DFT results

According to transition-state theory on optB88-vdW//r²SCAN+rVV10 (no better than guessing on published processes), the initial uptake of (cyclopentadienyl)tris(dimethylamido)hafnium with no inhibitor on Si(100)-(2×1), with one NH2 and one H on each dimer, and every NH2 on the same side of the row versus amorphous SiO2 with 4.1 OH per nm² (precursor at 10 Pa) (remark: r2SCAN+rVV10 missed its lab check on sticking probabilities; first steps on ideal surfaces, not a film's selectivity; one patch of a glass that a learned potential made; the slab has a lower form; this approach missed its lab check on selectivity) has a log10 of the uptake rate on nitrided Si over that on SiO2 at 150 °C of -5.1, a log10 of the uptake rate on nitrided Si over that on SiO2 at 250 °C of -5.8 and a log10 of the uptake rate on nitrided Si over that on SiO2 at 350 °C of -6.3.